We ran DFT (LDA) on FeCu (P4/mmm) and found that its orbital moment m_orb of the most strongly magnetic element is 0.069 Bohr magnetons.
When MnAlO3 (R-3) is calculated with DFT-PBEsol (remark: not the ground state), the calculated bandgap energy is 0.00 eV.